Calculated properties

## amorphous In-Ga-Zn oxide (In:Ga:Zn = 5:1:3), O atom (bonded to 2 In and 2 Zn; 3.70 Å from the defect) at an O vacancy holding one H (charge +1; as H on metal; the missing O was bonded to 2 In, 1 Ga and 1 Zn; nearest metals In at 2.0 Å, In at 2.2 Å, Zn at 2.5 Å, Ga at 2.8 Å and Zn at 3.6 Å)
DFT-r2SCAN results
remark: not checked against measurements; a learned potential made the glass; the structure isn't a minimum in HSE06; without the cell's charged background, about 0.2 eV higher per unit of positive charge; with the core hole its sign may differ
O 1s binding energy shift without final-state effects, relative to the O average in the defect-free film: 0.40 eV
change in the atom's initial-state O 1s binding energy on introducing the defect: 0.08 eV

## amorphous In-Ga oxide (In:Ga = 3:1), O atom (of a hydroxyl; neighbours Ga at 2.03 Å (which has 6 O), In at 2.29 Å (6 O), In at 2.32 Å (4 O); H at 0.966 Å; 0.97 Å from the defect) at interstitial H (charge -1; as a hydroxyl; nearest metals In at 2.6 Å, Ga at 2.6 Å, In at 2.8 Å, In at 2.8 Å and In at 3.1 Å)
DFT-r2SCAN results
remark: not checked against measurements; a learned potential made the glass; it may ionize in a larger cell; metals trap two of the electrons, and in HSE06 such forms are almost never as stable as charge +1; includes a lasting rearrangement of the glass; without the cell's charged background, about 0.2 eV higher per unit of positive charge; with the core hole its sign may differ
O 1s binding energy shift without final-state effects, relative to the O average in the defect-free film: 0.50 eV
change in the atom's initial-state O 1s binding energy on introducing the defect: 0.43 eV